Formula  System  Theory  Remark  Mean Born effective charge of Mg along a [e]  Mean Born effective charge of Mg along b [e]  Mean Born effective charge of Mg along c [e]  Mean Born effective charge of Nb along a [e]  Mean Born effective charge of Nb along b [e]  Mean Born effective charge of Nb along c [e]
perovskite CaTiO3 with 1 Mg for Ti and 2 Nb for Ti in 8 formula units  lowest arrangement found, stress-free, space group P1, pseudocubic axes a ≤ b ≤ c  PBEsol on r²SCAN+rVV10 geometries  not checked against measurements  2.65  2.65  2.67  6.76  6.82  7.89